DFT results

m-zirconium(IV) oxide, Hᵢ-C_O associate, charge 0, spin 1/2, on the O site with 3 Zr at a mean 2.09 Å, about C1 symmetry, nucleus: Zr with 6 O at 2.10 to 2.24 Å, 1 C at 2.21 Å and 1 H at 2.25 Å, 2.21 Å from the atom with the most spin | DD-PBE0 on HSE06 geometries (remark: this charge is never the stable one) | net spin on the atom (in its Voronoi cell): 0.015 electrons
monoclinic hafnium(IV) oxide [#14], Ni_Hf, charge +2, spin 1, about C1 symmetry, nucleus: Hf with 7 O at 2.02 to 2.33 Å, 2.33 Å from the atom with the most spin | PBEsol on HSE06 geometries (remark: a lower, rearranged state exists) | net spin on the atom (in its Voronoi cell): -0.015 electrons
4H-carborundum [#186], F_C-B_C associate, 4H polytype, charge +1, spin 1/2, on the quasi-cubic site of C and the quasi-cubic site of C, about C1 symmetry, nucleus: Si with 3 C at 1.89 to 1.90 Å and 1 B at 1.96 Å, 6.32 Å from the atom with the most spin | PBEsol on HSE06 geometries (remark: this charge is never the stable one) | net spin on the atom (in its Voronoi cell): 0.015 electrons
hafnon (hafnium(IV) silicate), V_O-N_O associate, charge 0, spin 1/2, about Cs symmetry, nucleus: Hf with 1 N at 2.11 Å and 7 O at 2.12 to 2.33 Å, 3.54 Å from the atom with the most spin | HSE06 hybrid DFT (remark: this charge is never the stable one) | net spin on the atom (in its Voronoi cell): 0.022 electrons | net s spin on the atom (in its PAW sphere): 0.002 electrons | net p spin on the atom (in its PAW sphere): 0.002 electrons | net d spin on the atom (in its PAW sphere): 0.019 electrons
β-trisilicon tetranitride [#176], Mn_Si, charge +1, spin 1, about Cs symmetry, nucleus: Si with 4 N at 1.72 to 1.76 Å, 3.09 Å from the atom with the most spin, mean of 2 alike | PBEsol on HSE06 geometries | net spin on the atom (in its Voronoi cell): 0.011 electrons
diamond cubic Si [Fd-3m], interstitial Hf, charge +1, spin 3/2, about Td symmetry, nucleus: Si with 4 Si at 2.32 to 2.46 Å and 1 Hf at 2.52 Å, 2.52 Å from the atom with the most spin, mean of 4 alike | DD-PBE0 on HSE06 geometries | net spin on the atom (in its Voronoi cell): 0.078 electrons
InGaZnO4 [P2/m], Rh on Ga's site, Ga and Zn ordered in rows, charge +1, spin 1/2, about Cs symmetry, nucleus: Rh with 5 O at 1.86 to 2.05 Å, part of the defect and with the most spin | PBEsol on HSE06 geometries | net spin on the atom (in its Voronoi cell): 0.574 electrons
corundum (aluminum(III) oxide), V_Al-Cl_O associate, charge -1, spin 1/2, about C1 symmetry, nucleus: Al with 6 O at 1.82 to 1.99 Å, 1.93 Å from the atom with the most spin | HSE06 hybrid DFT | net spin on the atom (in its Voronoi cell): -0.006 electrons | net s spin on the atom (in its PAW sphere): -0.003 electrons | net p spin on the atom (in its PAW sphere): -0.004 electrons | net d spin on the atom (in its PAW sphere): -0.001 electrons
disilicon dinitride oxide [#36], Fe_Si, charge +1, spin 3/2, about C1 symmetry, nucleus: Fe with 1 O at 1.74 Å and 3 N at 1.79 to 1.80 Å, part of the defect and with the most spin | HSE06 hybrid DFT (remark: the ground state is unsure) | net spin on the atom (in its Voronoi cell): 3.036 electrons | net s spin on the atom (in its PAW sphere): 0.016 electrons | net p spin on the atom (in its PAW sphere): 0.045 electrons | net d spin on the atom (in its PAW sphere): 2.917 electrons
α-quartz silicon(IV) oxide [#154], Oᵢ-Ge_Si associate, charge +1, spin 1/2, about C1 symmetry, nucleus: Si with 4 O at 1.57 to 1.76 Å, 2.47 Å from the atom with the most spin | r2SCAN on HSE06 geometries | net spin on the atom (in its Voronoi cell): -0.003 electrons
rutile titanium(IV) oxide [#136], Cu_Ti, charge -2, spin 1/2, about C2h symmetry, nucleus: Ti with 6 O at 1.85 to 2.12 Å, 3.44 Å from the atom with the most spin, mean of 2 alike | PBEsol on HSE06 geometries | net spin on the atom (in its Voronoi cell): 0.014 electrons
ordered Hf₀.₅Zr₀.₅O₂ [#7], V_O-F_O associate, polar orthorhombic phase, Hf and Zr in alternate (001) planes, charge 0, spin 1/2, on the O site with 2 Hf and 1 Zr at a mean 2.11 Å and the O site with 2 Hf and 2 Zr at a mean 2.19 Å, about C1 symmetry, nucleus: Zr with 6 O at 2.05 to 2.27 Å, 3.53 Å from the atom with the most spin | DD-PBE0 on HSE06 geometries | net spin on the atom (in its Voronoi cell): 0.127 electrons
gallium monoarsenide, Ga_As, charge -1, spin 1/2, about C3v symmetry, nucleus: Ga with 1 Ga at 2.39 Å and 3 As at 2.46 to 2.50 Å, 2.39 Å from the atom with the most spin, mean of 3 alike | DD-PBE0 on HSE06 geometries | net spin on the atom (in its Voronoi cell): 0.022 electrons